Simulation summary

formula  symmetry  system  functional  result
Ba2Cu3S5  Cmmm, #65  +2% equibiaxial strain in (001)  PET-MAD-S 1.6 (machine-learned potential)  E_strain 9.283 meV atom⁻¹; average in-plane normal stress (+ tensile, − compressive) 2.918 GPa
Mg2RuGa3  R-3m, #166  -2% equibiaxial strain in (0001)  SevenNet-l3i5 (machine-learned potential)  E_strain 5.152 meV atom⁻¹; average in-plane normal stress (+ tensile, − compressive) -2.510 GPa
Rb2CsKAg4S4  C2/m, #12  +2% equibiaxial strain in (100)  DFT (PBEsol)  E_strain 7.235 meV atom⁻¹; average in-plane normal stress (+ tensile, − compressive) 2.116 GPa
Lu2O2Te  P-3m1, #164  ε_biax = +1% in the (10-10) plane, all other strains zero  DFT (PBEsol)  E_strain 2.861 meV atom⁻¹; average in-plane normal stress (+ tensile, − compressive) 2.574 GPa
Y4AsP2Se  P2/m, #10  +0.75% equibiaxial strain in (001)  PET-OMat-S (machine-learned potential)  E_strain 1.156 meV atom⁻¹; average in-plane normal stress (+ tensile, − compressive) 1.041 GPa
cubic TiS2  Fd-3m  -2.25% biaxial strain in the (110) plane, other dimensions held  OFR2  E_strain 9.546 meV atom⁻¹; average in-plane normal stress (+ tensile, − compressive) -3.335 GPa
rhombohedral perovskite BiAlO3  -  ε_biax = +2.4% in the (11-20) plane, all other strains zero  DFT (r2SCAN)  E_strain 11.21 meV atom⁻¹; average in-plane normal stress (+ tensile, − compressive) 6.228 GPa
Ti4ZrN4  I4/m, #87  -3% equibiaxial strain in (001)  GFN1-xTB (tight binding)  E_strain 17.06 meV atom⁻¹; average in-plane normal stress (+ tensile, − compressive) -9.940 GPa
Be2Hg2ZnS5  I-4m2, #119  -2.4% [110] uniaxial strain  DFT (PBEsol)  E_strain 1.927 meV atom⁻¹; σ (uniaxial, tension positive) -1.310 GPa
SrZn2F6  C2/m  -1.2% biaxial strain in the (001) plane  DFT (PBEsol)  E_strain 1.186 meV atom⁻¹; average in-plane normal stress (+ tensile, − compressive) -1.085 GPa
Pb5SSe3Te  I4mm, #107  -2.25% [001] uniaxial strain  WC  E_strain 6.404 meV atom⁻¹; σ (uniaxial, tension positive) -3.333 GPa
Cd4HgSSe4  R3m, #160  ε_biax = +1.6% in the (0001) plane, all other strains zero  DFT (PBEsol)  E_strain 5.187 meV atom⁻¹; average in-plane normal stress (+ tensile, − compressive) 1.822 GPa